{"formula": "MnPd2Li", "sg": "Fm-3m", "case": "Sn substituting for Li, 1 in 8", "xc": "PBEsol", "a-axis lattice constant [Å]": 6.056, "average distance from the dopant site to its 8 nearest neighbors [Å]": 2.682, "volumetric strain based on volume per atom [%]": 2.106}
{"formula": "Ni2AuCuSn4", "sg": "P2/m", "case": "Li_Ni (next to 2 Cu and 6 Sn), 1 in 8", "xc": "PBEsol", "a-axis lattice constant [Å]": 5.177, "unit cell dimension b [Å]": 4.096, "lattice parameter c [Å]": 7.004, "average distance from the dopant site to its 8 nearest neighbors [Å]": 2.639, "volumetric strain based on volume per atom [%]": 0.871}
{"formula": "Ge5SiP6", "case": "two-dimensional (2D) nanosheet", "xc": "PBEsol", "a-axis lattice constant [Å]": 3.599, "unit cell dimension b [Å]": 10.68, "average nearest-neighbour interatomic distance [Å]": 2.327, "thickness between the outermost atoms [Å]": 4.875, "average distance between Si and its 4 nearest neighbours [Å]": 2.311}
{"formula": "KRbH2", "sg": "P4/mmm", "xc": "PBEsol", "a-axis lattice constant [Å]": 3.432, "lattice parameter c [Å]": 6.872}